r2SCAN+rVV10 gives rhombohedral Ce3K3Se8Sn (R-3m, #166) a 4f orbital population per Ce atom (occupied states) of 1.2 and a barycentre of the filled part of the Ce 4f band referenced to the Fermi energy of -0.39 eV. r2SCAN predicts that NaSr2AmTi4O12 (P-42m) has a 2p orbital population per O atom (occupied states) of 5.0 and a DOS-weighted average of E − E_VBM over occupied O 2p states of -3.39 eV. r2SCAN gives Ca6Si2N (Fm-3m) a 3p orbital population per Si atom (occupied states) of 4.4, a DOS-weighted average of E − E_VBM over occupied Si 3p states of -1.09 eV, a 2p orbital population per N atom (occupied states) of 4.9 and a DOS-weighted average of E − E_VBM over occupied N 2p states of -2.78 eV. r2SCAN gives tetragonal CrFeGeMn (I-4m2, #119) a 3d orbital population per Cr atom (occupied states) of 5.0, a barycentre of the filled part of the Cr 3d band referenced to the Fermi energy of -2.46 eV, a 3d orbital population per Mn atom (occupied states) of 5.7, a barycentre of the filled part of the Mn 3d band referenced to the Fermi energy of -2.92 eV, a 3d orbital population per Fe atom (occupied states) of 6.7 and a barycentre of the filled part of the Fe 3d band referenced to the Fermi energy of -2.93 eV. r2SCAN gives monoclinic AuO6PtSb (C2/c, #15) a 5d orbital population per Pt atom (occupied states) of 7.5, a DOS-weighted average of E − E_VBM over occupied Pt 5d states of -3.96 eV, a 5d orbital population per Au atom (occupied states) of 8.9, a DOS-weighted average of E − E_VBM over occupied Au 5d states of -3.88 eV, a 5s orbital population per Sb atom (occupied states) of 0.8 and a DOS-weighted average of E − E_VBM over occupied Sb 5s states of -8.51 eV. r2SCAN gives monoclinic Li3NaS6U2 (C2/m, #12) a 6d orbital population per U atom (occupied states) of 2.4, a 5f orbital population per U atom (occupied states) of 2.9, a DOS-weighted average of E − E_VBM over occupied U 5f states of -1.14 eV, a 3p orbital population per S atom (occupied states) of 4.7 and a DOS-weighted average of E − E_VBM over occupied S 3p states of -3.04 eV. r2SCAN+rVV10 gives cubic Ba8P4Sb (F-43m, #216) a 5p orbital population per Ba atom (occupied states) of 6.0, a DOS-weighted average of E − E_VBM over occupied Ba 5p states of -13.53 eV, a 5s orbital population per Sb atom (occupied states) of 1.8, a DOS-weighted average of E − E_VBM over occupied Sb 5s states of -7.62 eV, a 5p orbital population per Sb atom (occupied states) of 4.9 and a DOS-weighted average of E − E_VBM over occupied Sb 5p states of -0.73 eV. r2SCAN predicts that Ce2RuRh3P4 (P-4m2) has a 5d orbital population per Ce atom (occupied states) of 2.4, a barycentre of the filled part of the Ce 5d band referenced to the Fermi energy of -3.11 eV, a 4f orbital population per Ce atom (occupied states) of 1.1, a barycentre of the filled part of the Ce 4f band referenced to the Fermi energy of -0.66 eV, a 4d orbital population per Ru atom (occupied states) of 7.4 and a barycentre of the filled part of the Ru 4d band referenced to the Fermi energy of -2.84 eV. r2SCAN predicts that triclinic AsMn2N2Sr (P-1, #2) has a 2p orbital population per N atom (occupied states) of 4.3 and a DOS-weighted average of E − E_VBM over occupied N 2p states of -4.12 eV. r2SCAN+rVV10 gives Sr5BiP2 (I4/mcm) a 6s orbital population per Bi atom (occupied states) of 1.8, a DOS-weighted average of E − E_VBM over occupied Bi 6s states of -10.41 eV, a 6p orbital population per Bi atom (occupied states) of 4.9, a DOS-weighted average of E − E_VBM over occupied Bi 6p states of -1.85 eV, a 3p orbital population per P atom (occupied states) of 5.0 and a DOS-weighted average of E − E_VBM over occupied P 3p states of -1.99 eV. r2SCAN+U predicts that monoclinic CrF8K2Rb (P2/m, #10) has a 2p orbital population per F atom (occupied states) of 5.6 and a DOS-weighted average of E − E_VBM over occupied F 2p states of -2.65 eV. r2SCAN predicts that orthorhombic Ba5F2N4Ta (Amm2, #38) has a 2p orbital population per F atom (occupied states) of 5.7 and a DOS-weighted average of E − E_VBM over occupied F 2p states of -7.13 eV. r2SCAN predicts that trigonal BiGeO6Te (P-31c, #163) has a 6s orbital population per Bi atom (occupied states) of 1.9, a DOS-weighted average of E − E_VBM over occupied Bi 6s states of -10.17 eV, a 6p orbital population per Bi atom (occupied states) of 1.2, a DOS-weighted average of E − E_VBM over occupied Bi 6p states of -5.85 eV, a 4s orbital population per Ge atom (occupied states) of 0.6 and a DOS-weighted average of E − E_VBM over occupied Ge 4s states of -9.73 eV. r2SCAN predicts that tetragonal BaBiF6 (P42/mcm, #132) has a 2p orbital population per F atom (occupied states) of 5.7 and a DOS-weighted average of E − E_VBM over occupied F 2p states of -3.16 eV. r2SCAN+U predicts that monoclinic CoO8P2Pb (C2/m, #12) has a 6s orbital population per Pb atom (occupied states) of 0.9, a DOS-weighted average of E − E_VBM over occupied Pb 6s states of -8.64 eV, a 6p orbital population per Pb atom (occupied states) of 0.9, a DOS-weighted average of E − E_VBM over occupied Pb 6p states of -5.81 eV, a 3d orbital population per Co atom (occupied states) of 7.1 and a DOS-weighted average of E − E_VBM over occupied Co 3d states of -2.27 eV. r2SCAN predicts that orthorhombic Ba3LaO4 (Pmn21, #31) has a 2p orbital population per O atom (occupied states) of 5.1 and a DOS-weighted average of E − E_VBM over occupied O 2p states of -3.91 eV. r2SCAN gives orthorhombic CoPt2 (Cmcm, #63) a 3d orbital population per Co atom (occupied states) of 7.6, a barycentre of the filled part of the Co 3d band referenced to the Fermi energy of -2.86 eV, a 5d orbital population per Pt atom (occupied states) of 9.0 and a barycentre of the filled part of the Pt 5d band referenced to the Fermi energy of -3.65 eV. r2SCAN predicts that tetragonal Ba5SbSi2 (I4/mcm, #140) has a 5p orbital population per Sb atom (occupied states) of 4.9 and a barycentre of the filled part of the Sb 5p band referenced to the Fermi energy of -2.15 eV. r2SCAN gives triclinic Ag2CdF6 (P-1, #2) a 4d orbital population per Ag atom (occupied states) of 9.3, a DOS-weighted average of E − E_VBM over occupied Ag 4d states of -2.08 eV, a 4d orbital population per Cd atom (occupied states) of 10, a DOS-weighted average of E − E_VBM over occupied Cd 4d states of -5.82 eV, a 2p orbital population per F atom (occupied states) of 5.7 and a DOS-weighted average of E − E_VBM over occupied F 2p states of -2.99 eV. r2SCAN+rVV10 gives NbI3 (C2/c) a 4d orbital population per Nb atom (occupied states) of 4.0, a DOS-weighted average of E − E_VBM over occupied Nb 4d states of -2.67 eV, a 5p orbital population per I atom (occupied states) of 5.2 and a DOS-weighted average of E − E_VBM over occupied I 5p states of -3.17 eV. r2SCAN predicts that rhombohedral BiCa2O6Zr (R3, #146) has a 2p orbital population per O atom (occupied states) of 5.1 and a DOS-weighted average of E − E_VBM over occupied O 2p states of -2.93 eV. r2SCAN predicts that potassium electro-sodalite (Al3K4O12Si3) has a 3p orbital population per K atom (occupied states) of 6.0, a DOS-weighted average of E − E_VBM over occupied K 3p states of -15.43 eV, a 3p orbital population per Al atom (occupied states) of 0.7, a DOS-weighted average of E − E_VBM over occupied Al 3p states of -7.59 eV, a 3p orbital population per Si atom (occupied states) of 0.9 and a DOS-weighted average of E − E_VBM over occupied Si 3p states of -8.09 eV. r2SCAN predicts that orthorhombic O4SeYb (Cmcm, #63) has a 4f orbital population per Yb atom (occupied states) of 13.8. r2SCAN predicts that rhombohedral CPtV3 (R-3m, #166) has a 3d orbital population per V atom (occupied states) of 3.8, a barycentre of the filled part of the V 3d band referenced to the Fermi energy of -2.28 eV, a 5d orbital population per Pt atom (occupied states) of 8.9, a barycentre of the filled part of the Pt 5d band referenced to the Fermi energy of -3.75 eV, a 2p orbital population per C atom (occupied states) of 3.4 and a barycentre of the filled part of the C 2p band referenced to the Fermi energy of -4.49 eV.